Computed values

NaBiO3 (sodium bismuth oxide) [#161] by DFT-HSE06 → net magnetic moment 0.0 μB per atom
BaZnBi2 [I4/mmm] by DFT-r2SCAN → net magnetic moment 0.0 μB per atom
K5O (potassium oxide) [#59] by DFT-r2SCAN → net magnetic moment 0.0 μB per atom
As2SO8 [#9] by r2SCAN+rVV10 → net magnetic moment 0.0 μB per atom
antiperovskite Mn3CuN [Pm-3m] by DFT-r2SCAN (remark: the magnetic order is undecided) → net magnetic moment 2.1 μB per atom
Tl2HF3 [#71] by rev-vdW-DF2 → net magnetic moment 0.0 μB per atom
YIn5As6 [Cm] by DFT-r2SCAN → net magnetic moment 0.0 μB per atom
LaPrGd2Cu2TiO10 [P21] by r2SCAN+U (remark: 4f moments left out) → net magnetic moment 0.0 μB per atom
VW7 intermetallic [#229] by DFT-r2SCAN → net magnetic moment 0.0 μB per atom
NaBiO2 [C2/c] by DFT-r2SCAN → net magnetic moment 0.0 μB per atom
layered CrLiO2 [#166] by r2SCAN+U → net magnetic moment 0.0 μB per atom
NbCu intermetallic [#129] by DFT-r2SCAN → net magnetic moment 0.0 μB per atom
pyrochlore La2Hf2O7 [Fd-3m] by DFT-HSE06 → net magnetic moment 0.0 μB per atom
TaWO4 (tantalum tungsten oxide) [#65] by r2SCAN+U → net magnetic moment 0.0 μB per atom
MgIn6Te7 (magnesium indium telluride) [#148] by DFT-r2SCAN → net magnetic moment 0.0 μB per atom
Bi2C3O9 [#8] by rev-vdW-DF2 → net magnetic moment 0.0 μB per atom